Q: What does DFT-PBEsol give for beta-niobium subnitride?
A: The ρ$_{el}$-ph (T = 300 K, lowest-resistivity direction) is 22.39 μΩ-cm, the resistivity anisotropy ρ$_{max}$/ρ$_{min}$ is 1.28, the electron-phonon resistivity at 77 K in the Ziman approximation is 3.23 μΩ-cm, the phonon-limited (1/ρ)(dρ/dT) at T = 300 K is 0.389 % per K, the electron mean free time in the Drude model at 300 K is 11.8 fs and the DFT-PBEsol intraband plasma frequency is 3.98 eV.

Q: What does DFT-PBEsol give for Sc$_{5}$Zr$_{3}$N$_{8}$ (space group No. 166)?
A: The ρ$_{el}$-ph (T = 300 K, lowest-resistivity direction) is 10.63 μΩ-cm, the resistivity anisotropy ρ$_{max}$/ρ$_{min}$ is 1.01, the electron-phonon resistivity at 77 K in the Ziman approximation is 0.42 μΩ-cm, the phonon-limited (1/ρ)(dρ/dT) at T = 300 K is 0.507 % per K, the electron mean free time in the Drude model at 300 K is 13.1 fs and the DFT-PBEsol intraband plasma frequency is 5.91 eV.

Task: estimate the DFT-PBEsol result for Nb$_{5}$Se$_{2}$S$_{2}$ (space group No. 12).
Answer: ρ$_{el}$-ph (T = 300 K, lowest-resistivity direction) 53.21 μΩ-cm, resistivity anisotropy ρ$_{max}$/ρ$_{min}$ 1.67, electron-phonon resistivity at 77 K in the Ziman approximation 10.17 μΩ-cm, phonon-limited (1/ρ)(dρ/dT) at T = 300 K 0.371 % per K, electron mean free time in the Drude model at 300 K 7.3 fs and DFT-PBEsol intraband plasma frequency 3.07 eV

Q: What does DFT-r2SCAN give for YCCl (space group No. 12)?
A: The ρ$_{el}$-ph (T = 300 K, lowest-resistivity direction) is 28.64 μΩ-cm.

Task: estimate the DFT-r2SCAN result for dititanium carbide (space group No. 227).
Answer: ρ$_{el}$-ph (T = 300 K, lowest-resistivity direction) 27.22 μΩ-cm

Task: estimate the DFT-r2SCAN result for Y$_{3}$C (space group No. 166) (spin-orbit: if heavy).
Answer: ρ$_{el}$-ph (T = 300 K, lowest-resistivity direction) 113.15 μΩ-cm, resistivity anisotropy ρ$_{max}$/ρ$_{min}$ 1.25, electrical resistivity due to phonon scattering at 77 K in the Ziman approximation, using r2SCAN with any correction for spin-orbit interaction 26.45 μΩ-cm, relative increase in electron-phonon resistivity with temperature at 300 K in r²SCAN (spin-orbit correction included, if any) 0.353 % per K, r2SCAN Drude scattering time τ of electrons at 300 K, including any SOC correction 6.6 fs and Drude plasma energy at the r2SCAN level, with any correction for the spin-orbit interaction 2.39 eV

Task: estimate the DFT-r2SCAN result for L10 PdCd.
Answer: ρ$_{el}$-ph (T = 300 K, lowest-resistivity direction) 2.21 μΩ-cm

Task: estimate the DFT-r2SCAN result for Ni$_{5}$GeAs (space group No. 123).
Answer: ρ$_{el}$-ph (T = 300 K, lowest-resistivity direction) 22.31 μΩ-cm